{"formula": "Si(111), with one H on each top Si atom", "case": "etch step H2O2(g) → H2O (near the surface, with no covalent bond to it) + O (on a further Si and a further H), with the surface's Si-H parted (the first reaction of H2O2 near the Si-Si back bond of (*Si)Si(OH)3; once the site has reacted with 2 H2O), 1.15 nm² cell", "xc": "r²SCAN+rVV10", "TS bond distance of the O–O bond cleaved in the reaction [Å]": 1.78, "lower-bound value of the transition structure's imaginary frequency [cm^-1]": 752}